DFT-r2SCAN run on WC-type HfS, (10-12)-oriented surface finished: surface energy = 1.74 J m-2
DFT-r2SCAN run on quartz-type BPO4, (01-12)-oriented surface finished: surface energy = 1.09 J m-2
r²SCAN+rVV10 run on CuInTe2 (I-42d), (101) surface finished: surface energy = 0.53 J m-2
DFT-r2SCAN run on tetragonal CaIr2GaSi (calcium iridium gallium silicide) (P4/nmm, No. 129), (001)-oriented surface finished: surface energy = 1.56 J m-2
DFT-r2SCAN run on Sr2Al6O11 (Pnnm), (010) surface finished: surface energy = 1.63 J m-2
DFT-r2SCAN run on tetragonal DyIr2Si2 (dysprosium iridium silicide) (P4/nmm, No. 129), (201)-oriented surface finished: surface energy = 1.92 J m-2
r²SCAN+rVV10 run on cubic Tl3NbSe4 (thallium niobium selenide) (I-43m, No. 217), (221)-oriented surface (remark: perhaps lowered by a distortion) finished: surface energy = 0.36 J m-2
DFT-r2SCAN run on TiW4 (C2/m), (001) surface finished: surface energy = 3.41 J m-2
r²SCAN+rVV10 run on monoclinic Al2SnCl8 (aluminum tin chloride) (C2/c, No. 15), (201)-oriented surface finished: surface energy = 0.10 J m-2
DFT-r2SCAN run on triclinic AgFeV2O7 (silver iron vanadium oxide) (P-1, No. 2), (-111)-oriented surface finished: surface energy = 0.45 J m-2
r²SCAN+rVV10 run on pyroxene-type BiGaO3, (010)-oriented surface finished: surface energy = 0.80 J m-2
DFT-r2SCAN run on hexagonal LiRu6P4 (lithium ruthenium phosphide) (P-6m2, No. 187), (11-21)-oriented surface finished: surface energy = 1.98 J m-2
DFT-r2SCAN run on monoclinic Bi2MnSe4 (bismuth manganese selenide) (C2/m, No. 12), (31-2)-oriented surface finished: surface energy = 0.34 J m-2
DFT-r2SCAN run on hexagonal RbAlP (rubidium aluminum phosphide) (P63/mmc, No. 194), (10-11)-oriented surface (remark: perhaps lowered by a distortion) finished: surface energy = 0.21 J m-2
r²SCAN+rVV10 run on monoclinic Sb(N3)Cl4 (P21/c, No. 14), (101)-oriented surface finished: surface energy = 0.11 J m-2
DFT-r2SCAN run on monoclinic intermetallic Fe8Co2Ga (C2/m, No. 12), (401)-oriented surface finished: surface energy = 2.42 J m-2